DFT results

When a single Ag adatom on a 1-ML pseudomorphic Ag film on W(110) is calculated with r2SCAN+rVV10 (remark: not checked against measurements; the clean slab's structure differs between functionals; the added element's arrangement is assumed), the adatom migration barrier for hopping in the most favourable direction is 0.235 eV.
When a single Cu adatom on two layers of pseudomorphic Ni on Cu(100) is calculated with DFT-PBEsol (remark: not checked against measurements; the added element's arrangement is assumed), the adatom migration barrier for hopping in the most favourable direction is 0.647 eV and the energy barrier for the exchange mechanism with a surface atom is 1.029 eV.
When a single Mo adatom on Ru(0001) with Mn in a quarter of its top layer is calculated with DFT-PBEsol (remark: not checked against measurements; the added element's arrangement is assumed), the adatom migration barrier for hopping in the most favourable direction is 0.802 eV.